First-principles data

formula & symmetry & system & theory & result \\
\hline
AlMn3Cr2 & P4/mmm & - & DFT (PBEsol) & minimum optical phonon frequency ω_min at the Γ point (imaginary modes negative) 96.04 cm⁻¹ \\
gallium(I) chloride & C2/m & - & HSE06+D3 & minimum optical phonon frequency ω_min at the Γ point (imaginary modes negative) 71.46 cm⁻¹ \\
ZrPdSn & F-43m & -1% biaxial strain in the (111) plane & DFT (r2SCAN) & minimum optical phonon frequency ω_min at the Γ point (imaginary modes negative) 175.4 cm⁻¹ \\
AlMoTi2C2 & P63mc & - & PET-OMat-S (machine-learned potential) & minimum optical phonon frequency ω_min at the Γ point (imaginary modes negative) 69.05 cm⁻¹ \\
TaAgCl6 & R-3 & under 0.5 GPa pressure & hybrid DFT (HSE06) & minimum optical phonon frequency ω_min at the Γ point (imaginary modes negative) 36.53 cm⁻¹ \\
ordered GaP0.8Sb0.2 & I-4m2 & - & PET-OMat-S (machine-learned potential) & minimum optical phonon frequency ω_min at the Γ point (imaginary modes negative) 54.21 cm⁻¹; isotropic average of the lattice thermal conductivity tensor at 300 K 19.41 W/mK; κL perpendicular to c at 300 K 23.65 W/mK; Tr(κL)/3 at 300 K with zero isotopic mass variance 20.00 W/mK \\
Au2HfMg & Fm-3m & using the MgHfPd2 cell parameters & optB88-vdW & minimum optical phonon frequency ω_min at the Γ point (imaginary modes negative) 97.11 cm⁻¹ \\
VRbCl6 & F-43m & - & DFT (r2SCAN) & minimum optical phonon frequency ω_min at the Γ point (imaginary modes negative) 28.46 cm⁻¹ \\
LiAg2SbS4 & I-4 & -1% uniaxial strain along [110] & PET-OMat-S (machine-learned potential) & minimum optical phonon frequency ω_min at the Γ point (imaginary modes negative) 29.84 cm⁻¹ \\
ordered LiCl0.75Br0.25 & Pm-3m & ε_biax = -1.2% in the (001) plane & WC & minimum optical phonon frequency ω_min at the Γ point (imaginary modes negative) 90.50 cm⁻¹ \\
ZnPbCdMgSe4 & I-4 & - & DFT (PBEsol) & minimum optical phonon frequency ω_min at the Γ point (imaginary modes negative) 39.25 cm⁻¹; mean clamped-ion dielectric constant 7.190; direction-averaged n(0) 2.681; optical anisotropy Δn (ne − no) -0.161 \\
RbNa2PS4 & I-42m & - & DFT (PBEsol) & minimum optical phonon frequency ω_min at the Γ point (imaginary modes negative) 55.79 cm⁻¹; mean clamped-ion dielectric constant 3.694; direction-averaged n(0) 1.922; optical anisotropy Δn (ne − no) 0.013 \\
ordered CsAcSe0.5S1.5 & Pm & +0.8% [100] uniaxial strain & DFT (PBEsol) & minimum optical phonon frequency ω_min at the Γ point (imaginary modes negative) 40.46 cm⁻¹; mean clamped-ion dielectric constant 4.751; direction-averaged n(0) 2.180 \\
La3Se2SF3 & R32 & - & PET-MAD-S 1.6+D3(BJ) (machine-learned potential) & minimum optical phonon frequency ω_min at the Γ point (imaginary modes negative) 91.96 cm⁻¹ \\
KCaSb & P63/mmc & - & DFT (r2SCAN) & minimum optical phonon frequency ω_min at the Γ point (imaginary modes negative) 77.73 cm⁻¹; isotropic average of the lattice thermal conductivity tensor at 300 K 1.672 W/mK; κL perpendicular to c at 300 K 1.815 W/mK; κph ∥ c at 300 K 1.387 W/mK; Tr(κL)/3 at 300 K with zero isotopic mass variance 1.681 W/mK \\
TePBr & P3m1 & - & DFT-LDA & minimum optical phonon frequency ω_min at the Γ point (imaginary modes negative) 92.19 cm⁻¹ \\
CuRu4Nb3 & I4/mmm & - & hybrid DFT (HSE06) & minimum optical phonon frequency ω_min at the Γ point (imaginary modes negative) 107.5 cm⁻¹ \\
GaV2C MAX phase & - & +2.4% [11-20] uniaxial strain & DFT (r2SCAN) & minimum optical phonon frequency ω_min at the Γ point (imaginary modes negative) 99.19 cm⁻¹ \\
GaPdFeMn & F-43m & - & MACE-MPA-0 (machine-learned potential) & minimum optical phonon frequency ω_min at the Γ point (imaginary modes negative) 151.3 cm⁻¹ \\
TiSn3S3Se5 & P3m1 & - & rVV10 & minimum optical phonon frequency ω_min at the Γ point (imaginary modes negative) -26.11 cm⁻¹ \\
Ga2Zn2S5 & P-3m1 & - & BEEF-vdW & minimum optical phonon frequency ω_min at the Γ point (imaginary modes negative) -111.0 cm⁻¹ \\
Co4Ni & Immm & +2.4% biaxial strain in the (100) plane & MEAM (force field) & minimum optical phonon frequency ω_min at the Γ point (imaginary modes negative) 121.8 cm⁻¹ \\
PdPtTa2 & Amm2 & - & DFT (PBEsol) & minimum optical phonon frequency ω_min at the Γ point (imaginary modes negative) 84.98 cm⁻¹ \\
ordered Zn0.5Hg0.5Se0.25Te0.75 & P3m1 & -2.4% biaxial strain parallel to (10-10), zero out-of-plane strain & DFT (PBEsol) & minimum optical phonon frequency ω_min at the Γ point (imaginary modes negative) 14.51 cm⁻¹ \\